| Compound | Space group | Case | Functional | Remark | CBM depth below vacuum [eV] |
|---|---|---|---|---|---|
| KCdSbCl6 | P312 | (11-20) surface, 13.7 Å film | PBEsol | - | 3.41 |
| (110) cubic calcium hexafluorotitanate surface | Fm-3m, no. 225 | 11.6 Å thick film | HSE12s | - | 4.40 |
| (001) orthorhombic magnesium orthosilicate surface | Fddd, no. 70 | 10.8 Å thick film | HSE06 | - | 2.86 |
| (010) monoclinic Al2NP surface | Cm, no. 8 | 8.7 Å thick film | TASK | - | 3.44 |
| Th2S2SeH2 | - | point defect As_Se in a sheet, 1 of 4 replaced | HSE12 | - | 6.75 |
| triclinic ZnPS3 | P-1, no. 2 | 2D sheet, 1L nanosheet | LDA | - | 3.46 |
| (001) monoclinic NbBa2N3 surface | C2/c, no. 15 | 13.1 Å thick film | r2SCAN+D3(BJ) | - | 1.47 |
| In2Al3P3Sb2 | R3m | (11-20) surface, 8.3 Å film | r2SCAN | - | 4.01 |
| (110) monoclinic lutetium pyrogermanate surface | C2/m, no. 12 | 16.1 Å thick film | HSE06 | - | 2.60 |
| monoclinic Sc2Sb2Se3Te3 | Cm, no. 8 | 2D sheet, 1L nanosheet | vdW-DF3-opt1 | doubtful | 4.31 |
| (001) orthorhombic HfAg2BaSe4 surface | I222, no. 23 | 4.2 Å thick film | PBEsol | - | 3.33 |
| (001) tetragonal zinc diarsenide surface | P4_32_12, no. 96 | 19.3 Å thick film | HSEsol | - | 3.41 |
| (10-10) rhombohedral TlAcSe2 surface | R-3m, no. 166 | 13.0 Å thick film | BEEF-vdW | - | 3.37 |
| (110) monoclinic Al2Sr3Ge4 surface | C2/m, no. 12 | 7.9 Å thick film | HSE06 | - | 2.87 |
| (100) monoclinic BiMnS2Br surface | C2/m, no. 12 | 6.2 Å thick film | r2SCAN | not the ground state | 3.89 |
| (11-20) hexagonal Na6AsBi surface | P-6m2, no. 187 | 5.2 Å thick film | r2SCAN | - | 2.36 |